First-principles data

Within DFT-HSE06, Be2MgO3 [Imm2] is found to have a calculated minimum direct energy gap of 6.88 eV and a theoretical density of 3.04 g/cm³.

InCuCs2Br6 [I4/mmm] was studied in HSEsol, where its calculated minimum direct energy gap equals 1.71 eV and its theoretical density equals 4.88 g/cm³.

Within DFT-HSE06, Mo3S7I4 [R3] is found to have a calculated minimum direct energy gap of 2.36 eV.

Within DFT-HSE06, TlSrI3 [Pnma] is found to have a calculated minimum direct energy gap of 4.06 eV.

PdGeSe [Pca2_1] was studied in DFT-HSE06, where its calculated minimum direct energy gap equals 0.61 eV.

Within DFT-HSE06, BaAc2O4 [P63/mmc] is found to have a calculated minimum direct energy gap of 4.51 eV.

TiBa2RaS5 [I4/mcm] was studied in DFT-HSE06, where its calculated minimum direct energy gap equals 2.24 eV.

Within DFT-HSE06, Na4LiI5 [Immm] is found to have a calculated minimum direct energy gap of 4.82 eV.